Computed values

Compound, Space group, Case, Functional, Surface energy [J/m2]
Rb2Se5, P2_12_12_1, "(101) facet, top layer Se, then Se, Se and RbSe", r2SCAN+rVV10, 0.26
GdAl, Pbcm, "(010) facet, top layer Gd, then Al", r2SCAN, 1.23
Al4CO4 (aluminium tetraoxycarbide), Cmc2_1, "(110) facet, top layer Al, then Al and CO2", r2SCAN, 2.63
ordered Zr0.5Ti0.5N, R-3m, "(10-11) facet, top layer half a layer of Zr, then N", r2SCAN, 2.43
Ba4Hf3O10, I4/mmm, "(100) facet, top layer Ba4Hf3O10, then Ba4Hf3O10", r2SCAN, 1.14
Ti6SiN4, Cmcm, "(130) facet, top layer half a layer of Si, then Ti", r2SCAN, 1.56
ZrSiO4, I41/amd, "(101) surface, ending in Zr over 2 O", r2SCAN, 1.69
alpha-VO(TeO3), P2_1/c, "(010) facet, top layer O, then V, Te and O", r2SCAN+U, 0.78
Y3Ir2, I4/mcm, "(001) facet, top layer half a layer of YIr, then 4 Y", r2SCAN, 1.21
AgAuTe4, P2/c, "(21-2) facet, top layer Te, then Te and Ag2Au2Te4", r2SCAN+rVV10, 0.47
SrHfPt, P4/nmm, "(103) facet, top layer Sr, then HfPt", r2SCAN, 0.92
K3Ta3O6(BO3)2, P-62m, "(10-10) facet, top layer half a layer of O, then K", r2SCAN, 1.13
Zr4NiP, P4/mcc, "(101) surface, ending in 2 Zr over NiP", r2SCAN, 1.80
C4H6DyFO6, C2/m, "(11-1) facet, top layer half a layer of H4O2, then H", r2SCAN+rVV10, 0.41
ThP7 (thorium heptaphosphide), P2_12_12_1, "(010) facet, top layer half a layer of P, then P", r2SCAN, 0.75
Mn3AuN, Pm-3m, "(111) surface, ending in half a plane of N over Mn3Au", r2SCAN, 1.86
KAsF6 (potassium hexafluoroarsenate(V)), R-3m, "(10-11) facet, top layer half a layer of K, then 2 F", r2SCAN, 0.25
CaW2O6, Pmn21, "(100) surface, ending in half a plane of CaO2 over 2 O", r2SCAN, 1.30
(H3O)2ZrF6, C2/c, "(11-2) surface, ending in F over F, H and F", r2SCAN+rVV10, 0.40
Pr2O2Se (praseodymium oxyselenide), P-3m1, "(01-11) facet, top layer O, then Pr", r2SCAN, 0.65
La5V3O7S6, Pmmn, "(011) facet, top layer S, then O (out of OS), V (out of VO), half a layer of La, O (out of VO), LaOS, S (out of OS) and O", r2SCAN, 0.85
C15 lanthanum dialuminide, -, "(100) facet, top layer half a layer of Al, then La", r2SCAN, 1.24
eta2-CuAl, -, "(51-1) facet, top layer CuAl2, then Cu3Al", r2SCAN, 1.44
Li4PbO4 (lithium orthoplumbate), Cmcm, "(110) facet, top layer Li, then 2 Li", r2SCAN, 0.52